r²SCAN+rVV10 predicts that SrNbO3 (010) on MgO (100) (remark: this method failed a lab check: work of separation) has a work of separation of 2.21 J/m².
r²SCAN+rVV10 gives K (110)/LaAlO3 (11−20) (remark: this method failed a lab check: a work of adhesion's change between two substrates) a work of separation of 0.500 J/m², a work of adhesion (at most twice the metal's surface energy) of 0.265 J/m² and a contact angle of 0 degrees.
r²SCAN+rVV10 predicts that YF3 (111) on As2Te3 (001) has a work of separation of 0.364 J/m², a shortest distance across of 2.83 Å and an interface dipole of 0.410 eV.
r²SCAN+rVV10 predicts that CoPt (001) on cubic CdS (100) (remark: this method failed a lab check: work of separation) has a work of separation of 2.45 J/m².
r²SCAN+rVV10 gives MgB9N (0001) on MgAl2O4 (111) a work of separation of 3.02 J/m², a shortest distance across of 1.62 Å and an interface dipole of 3.76 eV.
r²SCAN+rVV10 gives Fm-3m Au(111) on R-3m Bi(0001) a work of separation of 1.11 J/m², a shortest distance across of 2.77 Å and a contact potential of 1.09 eV.
r²SCAN+rVV10 gives Ge (110) on CuInS2 (110) a work of separation of 1.68 J/m², a shortest distance across of 2.33 Å and an interface dipole of 0.00360 eV.
r²SCAN+rVV10 gives HfIr3 (111) on BaAgSb (0001) (remark: this method failed a lab check: work of separation) a work of separation of 0.975 J/m².
r²SCAN+rVV10 gives P63/mmc Os(10-10) on P4/nbm BaAl2Te4(100) (remark: this method failed a lab check: work of separation) a work of separation of 1.94 J/m².
r²SCAN+rVV10 gives cubic CdSe (110) on hexagonal MoTe2 (0001) a work of separation of 0.249 J/m², a shortest distance across of 3.57 Å and an interface dipole of 0.238 eV.
r²SCAN+rVV10 predicts that P42/mnm IrO2(101) on P63/mmc Ru(10-10), fit 2 has a work of separation of 4.15 J/m², a shortest distance across of 2.10 Å and a contact potential of 0.630 eV.
r²SCAN+rVV10 predicts that Im-3m W(110) on P4/mbm Ta3B2(110) has a work of separation of 7.36 J/m², a shortest distance across of 2.29 Å and a contact potential of 0.0432 eV.
r²SCAN+rVV10 predicts that Ti5Te4 (110) on BeTe (110) (remark: this method failed a lab check: work of separation) has a work of separation of 0.226 J/m².
r²SCAN+rVV10 predicts that ZrS2 (0001) on La2O2S (0001), coincidence cell 2 has a work of separation of 0.371 J/m², a shortest distance across of 2.89 Å and an interface dipole of 0.509 eV.
r²SCAN+rVV10 gives TiSe2 (0001) on NaO (10-10), coincidence cell 2 (remark: this method failed a lab check: work of separation) a work of separation of 0.657 J/m².
r²SCAN+rVV10 predicts that ThP (100) on AlF3 (11-20) (remark: this method failed a lab check: work of separation) has a work of separation of 0.794 J/m².